DFT results

[GGA-PBEsol] VWSn (space group I4/mmm, no. 139): V/N = 18 A^3/atom
[rVV10] Ni2Nb4S8Te3Se (space group P1, no. 1): V/N = 22 A^3/atom